{"compound": "Cd6SSe2Te3", "space_group": "P3m1, no. 156", "method": "WC", "remark": "doubtful: the gap is so narrow that the bands may be crossed or inverted", "theoretical band-gap energy [eV]": 0.12}
{"compound": "Sc2InAl3N6", "space_group": "P-3m1", "system": "+1.6% biaxial strain in the (0001) plane, other dimensions held", "method": "DFT (r2SCAN)", "strain energy [meV atom⁻¹]": 8.981, "average in-plane stress (σxx + σyy)/2 (tensile > 0) [GPa]": 9.009}